Simulation summary

Formula, Symmetry, Theory, Remark, Result
Ga2AlPN2, I-4m2, PET-OMat-S (machine-learned potential), without LO-TO splitting, highest-frequency Γ mode without LO–TO splitting 590 1/cm
HfZr3Al2C2, #156, PET-OMat-S (machine-learned potential), -, cell volume per atom 17 Å^3/atom